Calculated properties

compound & space group & system & method & computed largest energy gap near the Fermi level [eV] & computed E_LUMO − E_HOMO [eV] & experimental value \\
\hline
InGaAlN3 & #156 & - & HSE & 1.915 & 1.915 & - \\
4H-SiC & P63mc & Al substituting for Si (site 1 of 2), 1 in 16 & GFN1-xTB (tight binding) & 2.269 & 0.000 & undoped SiC (4H, P63mc): band gap 3.23 eV (300 K) \\